bcc In, (110) surface plane, 13.5 Å film / PBE+D3 (remark: doubtful: it includes the strain energy of another functional's geometry) / surface energy: 0.48 J m⁻²; vs expt.: In (I4/mmm): mean surface energy = 0.63 J/m² (generally measured just below the melting point)
LiCo3Fe3SiGe3 (R3m) / PET-OMat-S (machine-learned potential) / E_f: -0.23 eV atom⁻¹
SrGaAl2Si (P-3m1) / PET-MAD-S 1.6 (machine-learned potential) / volume per atom: 23.3 Å^3/atom
YInP2 (R-3m), (11-20) surface plane, 6.0 Å film / PBE / work function Φ: 4.16 eV
ordered GaTe0.5Se0.5 (P3m1), freestanding sheet, 2 layers / PBE+D3(BJ) / VBM depth below vacuum: 4.95 eV
CoF2 (P42/mnm), (001) surface, 4.8 Å film / PBEsol / work function Φ: 4.81 eV
Sc2Te3 (R-3m), freestanding sheet, 3 layers / vdW-DF-cx / calculated energy gap: 0.30 eV
Sc3InGaN5 (Cm) / PET-OMAD-S (machine-learned potential) / Voigt–Reuss–Hill shear modulus: 116.0 GPa / Young's modulus (Voigt–Reuss–Hill average): 290.9 GPa / frequency of the highest optical mode at Γ in the computed cell: 606.2 cm-1 / mixing enthalpy with respect to C2/m Sc3In2N5 and C2/m Sc3Ga2N5: 9.065 meV per atom
CdHgSTe (Pmm2) / PBEsol / lattice parameter a: 4.383 Å / cell parameter along the b axis: 4.385 Å / cell length c: 6.153 Å
PdPtTe2 (R3m), S atom occupying a Te lattice site (next to 3 Pd), 1 in 14 / optB88-vdW (remark: doubtful: it includes the strain energy of another functional's geometry) / energy of substitution: -0.11 eV
VMoN2 (P3m1), Fe substituting for V (site 1 of 2), 25% Fe / PBE / mean density of states in a window of roughly ±0.4 eV centred on EF: 0.456 states/eV per atom / spin polarization around the Fermi energy: 3.92 % / total magnetic moment per cell: 2.617 μB / highest spin magnetic moment among all atomic sites: 2.747 μB
TiPtGe2 (Pmc21), (010) surface, 6.5 Å film / PBE / surface energy: 1.23 J m⁻²